Computed values

compound & symmetry & observed & theory & result \\
\hline
orthorhombic NaClO4 & Cmcm & - & r2SCAN & B0 26 GPa \\
In2Ga9Sn & P4/mmm & - & r2SCAN & unscreened free-carrier plasma energy ħω_p 10.11 eV; minimum unscreened plasma energy over polarizations 9.92 eV; position of the lowest plasmon resonance 13.01 eV; quasi-static Q_LSPR (−ε1/ε2) at 633 nm 2.4; absorptance averaged over the solar spectrum in the opaque limit 9 %; luminous transmittance of a 10 nm thick film 9 % \\
ZrNi2P2 & I4/mmm & - & r2SCAN & real part of the dielectric function at 633 nm 0.26; imaginary dielectric function ε2(633 nm) 20 \\
RbZnNiCl6 & C2 & - & r2SCAN+U+rVV10 shifted to the HSE06 gap & calculated optical absorption onset relative to Eg 0.00 eV; direct optical absorption onset E_onset at 10 μm⁻¹ 1.70 eV; η_max of an ideal 0.5 μm thick solar cell (direct transitions only) 31.9 % \\
Tl3InO6 & R-3 & - & r2SCAN & atomic volume 14.4 A^3/atom \\
YRh2PdGa4 & R-3m & - & r2SCAN & abs. cross section per particle volume (small sphere in water, 400–700 nm) 21 μm²/μm³; abs. cross section per particle volume (small sphere in water, 700–1350 nm) 5.8 μm²/μm³ \\
cadmium sulphite-II & P2_1/c & - & r2SCAN & electron occupation of the 4d subshell per cadmium atom 10; band center ε_4d − E_VBM of occupied Cd states -6.78 eV; electron occupation of the 3p subshell per sulfur atom 2.1; band center ε_3p − E_VBM of occupied S states -5.15 eV; electron occupation of the 2p subshell per oxygen atom 5.0; band center ε_2p − E_VBM of occupied O states -3.60 eV \\
rock-salt SrTe & Fm-3m & bulk modulus 40 GPa & r2SCAN+rVV10 & B0 37 GPa \\
Sc3Hf4N8 & C2/m & - & r2SCAN & calculated band gap including spin-orbit coupling 0.00 eV \\
CsCeS2Cl & P21/m & - & r2SCAN+rVV10 & hole effective mass along the a axis 1.7 mₑ; hole effective mass along the b axis 4.4 mₑ \\
LaRuSn2 & Cmcm & - & r2SCAN & elastic tensor component C11 154 GPa; elastic tensor component C12 61.9 GPa; elastic tensor component C13 103 GPa; elastic tensor component C22 123 GPa; elastic tensor component C23 59.1 GPa; elastic tensor component C33 120 GPa \\
SrCr2SnO6 & R3 & - & r2SCAN+U & electric field gradient Vzz at Sr 9.87 ×10²¹ V/m²; asymmetry parameter of the electric field gradient at Sr 0.00; Sr quadrupolar coupling magnitude 72.8 MHz; maximum strontium nuclear quadrupole resonance (NQR) frequency 12.1 MHz; electric field gradient Vzz at Sn 5.49 ×10²¹ V/m²; asymmetry parameter of the electric field gradient at Sn 0.00 \\
diantimony trisulfide & C2/m & - & r2SCAN+rVV10 & mean atoms-in-molecules (AIM) charge on Sb 1.26 e; mean atoms-in-molecules (AIM) charge on S -0.84 e \\
YbNiO3 perovskite & P2_1/c & - & r2SCAN+U & elastic tensor component C11 294 GPa; elastic tensor component C12 155 GPa; elastic tensor component C13 126 GPa; elastic tensor component C22 304 GPa; elastic tensor component C23 145 GPa; elastic tensor component C33 308 GPa \\
RhIr5B4 & C2/m & - & r2SCAN & real part of the dielectric function at 633 nm -1.5; imaginary dielectric function ε2(633 nm) 14 \\
Ni3P2Se8 & P-3m1 & - & r2SCAN+rVV10 & electron DOS mass mde 0.55 mₑ; effective density of states in the conduction band at 300 K 1e+19 cm⁻³; energy offset of the second conduction band from the first 0.88 eV; hole effective mass 1.8 mₑ; hole DOS effective mass 3.9 mₑ; 300 K effective density of valence-band states NV 1.9e+20 cm⁻³ \\
Ca2Mg3Rh2 & C2/m & - & r2SCAN & Ca-3d N(EF) per eV per Ca atom 0.37; Rh-4d N(EF) per eV per Rh atom 0.43 \\
V10Si6C & P-31m & - & r2SCAN & minimum V–C interatomic distance 2.06 Å; closest V–V contact distance 2.40 Å; minimum V–Si interatomic distance 2.46 Å \\
Ba2PdAu3Al4 & P-4m2 & - & r2SCAN & elastic tensor component C11 123 GPa; elastic tensor component C12 40.7 GPa; elastic tensor component C13 57.2 GPa; elastic tensor component C33 80.1 GPa; elastic tensor component C44 22.8 GPa; elastic tensor component C66 11.1 GPa \\
Al5As2PSe3 & Pmm2 & - & r2SCAN shifted to the HSE06 gap & calculated optical absorption onset relative to Eg 1.46 eV; direct optical absorption onset E_onset at 10 μm⁻¹ 3.92 eV; optical absorption coefficient for vertical transitions at a wavelength of 589 nm 0.015 per μm; η_max of an ideal 0.5 μm thick solar cell (direct transitions only) 3.0 % \\
MgGa6Sn2 & C2/m & - & r2SCAN & D(EF) with spin-orbit interaction 0.36 per eV per atom \\
Sc3Ru2Rh & P4/mmm & - & r2SCAN & avg. Im ε_inter for λ from 800 to 2500 nm 16 \\
BiSc2RuO8 & Cmmm & - & HSE06 & calculated electronic band gap 1.56 eV \\
YCuTe2 & P-421m & - & r2SCAN+rVV10 shifted to the HSE06 gap & calculated optical absorption onset relative to Eg 0.28 eV; direct optical absorption onset E_onset at 10 μm⁻¹ 2.28 eV; optical absorption coefficient for vertical transitions at a wavelength of 589 nm 2.7 per μm; η_max of an ideal 0.5 μm thick solar cell (direct transitions only) 24.3 % \\
GdAg2Si2 & I4/mmm & - & r2SCAN & lightness (L*) 75; a* 0.00; CIELAB b* 3; metric chroma C*ab 3 \\
Y3Pt4Ge4 & Immm & - & r2SCAN & D(EF) with spin-orbit interaction 0.33 per eV per atom \\
LiAgAl2Te4 & I-4 & - & r2SCAN+rVV10 & electron DOS mass mde 0.33 mₑ; effective density of states in the conduction band at 300 K 4.8e+18 cm⁻³; energy offset of the second conduction band from the first 0.05 eV; hole effective mass 0.78 mₑ; hole DOS effective mass 0.97 mₑ; 300 K effective density of valence-band states NV 2.4e+19 cm⁻³ \\
Tl2CaMnI6 & R3 & - & r2SCAN+U+rVV10 & maximum local spin magnetic moment μ_spin within a sphere 4.62 μB \\
YCo3O6 & C2/m & - & r2SCAN+U & Pugh's ratio B/G 1.76; compressional wave velocity 7.34 km s⁻¹; sound velocity vT (shear mode) 4.17 km s⁻¹; average elastic wave velocity vm 4.64 km s⁻¹; Debye temperature (ΘD) 625 K; minimum lattice thermal conductivity κ_min 1.8 W/(m K) \\
Pr3Os4Ge13 & Pm-3n & - & r2SCAN & electron occupation of the 4p subshell per germanium atom 2.6; barycentre of the filled part of the Ge 4p band referenced to the Fermi energy -3.38 eV \\
Hf3CBi & Cmcm & - & r2SCAN & lightness (L*) 73; a* 3; CIELAB b* 6; metric chroma C*ab 7 \\
caesium hexafluorouranate(V) & R-3 & - & r2SCAN+U shifted to the HSE06 gap & direct optical absorption onset E_onset at 1 μm⁻¹ 6.65 eV; calculated optical absorption onset relative to Eg 2.32 eV; direct optical absorption onset E_onset at 10 μm⁻¹ 7.04 eV; optical absorption coefficient for vertical transitions at a wavelength of 589 nm 0.00 per μm; η_max of an ideal 0.5 μm thick solar cell (direct transitions only) 0.0 % \\